First-principles data

MgO (Fm-3m), -2.4% biaxial strain in the (111) plane
functional: PBE
hole effective mass m_h* harmonically averaged over directions: 0.862 m_0
E_strained − E_unstrained: 14.12 meV atom⁻¹
mean in-plane stress σ_∥ (positive = tensile): -10.06 GPa